Calculated properties

With r2SCAN meta-GGA, we obtain for MnSiP5 (space group P-1) a high-frequency relative permittivity of 18.07, a frequency of the lowest-lying optical mode of 161 cm-1, an ω_max(Γ) with LO–TO splitting of 537 cm-1, a greatest of the three principal refractive indices of 4.31 and an average Born effective charge of Mn of -6.70 e.

With r2SCANh, we obtain for orthorhombic TaBiO4 a high-frequency relative permittivity of 5.05, a lowest optical phonon frequency at Γ of 30 cm-1 and an ω_max(Γ) with LO–TO splitting of 918 cm-1.

Calculations on orthorhombic BiLiS2 (space group Pnma) with r2SCAN meta-GGA yield a high-frequency relative permittivity of 6.72, a lowest optical phonon frequency at Γ of 15 cm-1, an ω_max(Γ) with LO–TO splitting of 426 cm-1 and an average frequency ω_avg of the polar lattice vibrations of 108 cm-1.

With r2SCAN meta-GGA, we obtain for monoclinic AlBeF5 (space group C2/c) a high-frequency relative permittivity of 1.88, a lowest optical phonon frequency at Γ of 72 cm-1 and an ω_max(Γ) with LO–TO splitting of 964 cm-1.

Calculations on Mg7Si8O22(O2) (space group C2/m) with r2SCAN meta-GGA yield a high-frequency relative permittivity of 2.52, a lowest optical phonon frequency at Γ of 78 cm-1 and an ω_max(Γ) with LO–TO splitting of 1180 cm-1.

Calculations on monoclinic VCrCa2O6 (space group P21/c) with HSE06, on the structure from r2SCAN+U yield a high-frequency relative permittivity of 6.10.

With r2SCANh, we obtain for tetragonal Cu2SrO4 (space group I41/a) a high-frequency relative permittivity of 6.66, a lowest optical phonon frequency at Γ of 149 cm-1 and an ω_max(Γ) with LO–TO splitting of 715 cm-1.

With r2SCAN meta-GGA, we obtain for GaAlTiO5 (space group Amm2) a high-frequency relative permittivity of 4.12, a lowest optical phonon frequency at Γ of 125 cm-1, an ω_max(Γ) with LO–TO splitting of 912 cm-1, a lowest polar phonon frequency of 125 cm-1 and a Δn(0) of 2.63.

With r2SCANh, we obtain for monoclinic Zn4HgSi5As10 (space group C2) a high-frequency relative permittivity of 10.81, a lowest optical phonon frequency at Γ of 44 cm-1 and an ω_max(Γ) with LO–TO splitting of 416 cm-1.

With r2SCANh, we obtain for orthorhombic AuAg2Na3S3 (space group Pnma) a high-frequency relative permittivity of 4.53, a lowest optical phonon frequency at Γ of 23 cm-1 and an ω_max(Γ) with LO–TO splitting of 351 cm-1.

With r2SCAN meta-GGA, we obtain for orthorhombic Rb3PO4 (space group Pnma) a high-frequency relative permittivity of 2.42, a lowest optical phonon frequency at Γ of 44 cm-1 and an ω_max(Γ) with LO–TO splitting of 1053 cm-1.

With r2SCAN meta-GGA, we obtain for SrB2O4 (space group P63/mcm) a high-frequency relative permittivity of 2.18.

Calculations on monoclinic WTi5O13 (space group P21/c) with HSE06 hybrid DFT yield a high-frequency relative permittivity of 5.69, a lowest optical phonon frequency at Γ of 34 cm-1 and an ω_max(Γ) with LO–TO splitting of 1007 cm-1.

With r2SCAN+U, we obtain for orthorhombic VNaO3 (space group Amm2) a high-frequency relative permittivity of 4.88, a frequency of the lowest-lying optical mode of 129 cm-1, an ω_max(Γ) with LO–TO splitting of 957 cm-1, a greatest of the three principal refractive indices of 2.47 and a largest principal Born effective charge of V of 8.11 e.

With r2SCAN+U, we obtain for monoclinic TiMgCu2O4 (space group P2/m) a high-frequency relative permittivity of 5.86, a lowest optical phonon frequency at Γ of 53 cm-1, an ω_max(Γ) with LO–TO splitting of 771 cm-1, a lowest polar phonon frequency of 53 cm-1 and a Δn(0) of 3.05.

Calculations on Ra4Ba2Hf5TiO18 (space group P-3m1) with r2SCAN meta-GGA yield a high-frequency relative permittivity of 4.61, a frequency of the lowest-lying optical mode of 61 cm-1 and an ω_max(Γ) with LO–TO splitting of 786 cm-1.

Calculations on fluorite CaF2 with PBE0 yield a high-frequency relative permittivity of 2.10, a lowest optical phonon frequency at Γ of 247 cm-1 and an ω_max(Γ) with LO–TO splitting of 469 cm-1. Experimentally, CaF2 (Fm-3m) has an electronic permittivity of 2.04.

Calculations on monoclinic HfP2O7 (space group P21) with r2SCAN meta-GGA yield a high-frequency relative permittivity of 2.63, a lowest optical phonon frequency at Γ of 49 cm-1 and an ω_max(Γ) with LO–TO splitting of 1274 cm-1.

Calculations on B3O2F5 (space group Cc) with r2SCAN meta-GGA yield a high-frequency relative permittivity of 1.90, a lowest optical phonon frequency at Γ of 21 cm-1 and an ω_max(Γ) with LO–TO splitting of 1486 cm-1.

Calculations on triclinic TiGeWO6 (space group P1) with r2SCANh yield a high-frequency relative permittivity of 5.93, a lowest optical phonon frequency at Γ of 83 cm-1 and an ω_max(Γ) with LO–TO splitting of 973 cm-1.

Calculations on LaGdCuTiO6 (space group P21/m) with HSE06, on the structure from r2SCAN+U yield a high-frequency relative permittivity of 4.87.

With r2SCANh, we obtain for tetragonal TiPb2O4 (space group P42/mbc) a high-frequency relative permittivity of 5.45, a lowest optical phonon frequency at Γ of -81 cm-1 and an ω_max(Γ) with LO–TO splitting of 670 cm-1.

With PBEsol+U, we obtain for FeAl2O4 (space group I41/amd) a high-frequency relative permittivity of 3.70, a frequency of the lowest-lying optical mode of 176 cm-1, an ω_max(Γ) with LO–TO splitting of 793 cm-1 and a Pekar factor 1/ε_∞ − 1/ε_0 of 0.180.

Calculations on monoclinic SnTi3O8 (space group Pm) with B3LYP yield a high-frequency relative permittivity of 4.73, a lowest optical phonon frequency at Γ of -31 cm-1 and an ω_max(Γ) with LO–TO splitting of 848 cm-1.

With HSE06 hybrid DFT, we obtain for orthorhombic Sb4B2O9 (space group P21212) a high-frequency relative permittivity of 2.82, a lowest optical phonon frequency at Γ of 13 cm-1 and an ω_max(Γ) with LO–TO splitting of 1463 cm-1.

Calculations on orthorhombic CaI2Cl4 (space group Imma) with HSEsol yield a high-frequency relative permittivity of 3.25, a lowest optical phonon frequency at Γ of -12 cm-1 and an ω_max(Γ) with LO–TO splitting of 304 cm-1.

Calculations on CdP2 (space group Pna21) with r2SCANh yield a high-frequency relative permittivity of 8.19, a lowest optical phonon frequency at Γ of 59 cm-1 and an ω_max(Γ) with LO–TO splitting of 475 cm-1. Experiment gives CdP2 (tetragonal) an electronic permittivity of 8.1 (single crystal, in the basal plane, 300 K, infrared reflectivity oscillator fit).

Calculations on trigonal Si16C17 (space group P31m) with r2SCAN meta-GGA yield a high-frequency relative permittivity of 6.66, a lowest optical phonon frequency at Γ of 86 cm-1, an ω_max(Γ) with LO–TO splitting of 981 cm-1 and an average frequency ω_avg of the polar lattice vibrations of 804 cm-1.

With r2SCANh, we obtain for monoclinic TaLuNaRb3O6 (space group C2) a high-frequency relative permittivity of 3.34, a lowest optical phonon frequency at Γ of 52 cm-1 and an ω_max(Γ) with LO–TO splitting of 680 cm-1.

Calculations on KNa11Al4F24 (space group R3) with r2SCAN meta-GGA yield a high-frequency relative permittivity of 1.84, a lowest optical phonon frequency at Γ of 39 cm-1, an ω_max(Γ) with LO–TO splitting of 682 cm-1 and an average frequency ω_avg of the polar lattice vibrations of 62 cm-1.

With r2SCAN meta-GGA, we obtain for trigonal SrLiAsO4 (space group P31c) a high-frequency relative permittivity of 2.84, a lowest optical phonon frequency at Γ of 72 cm-1, an ω_max(Γ) with LO–TO splitting of 909 cm-1 and an average frequency ω_avg of the polar lattice vibrations of 179 cm-1.

With r2SCANh, we obtain for monoclinic In2MgGeN4 (space group Pc) a high-frequency relative permittivity of 5.54, a lowest optical phonon frequency at Γ of 104 cm-1 and an ω_max(Γ) with LO–TO splitting of 760 cm-1.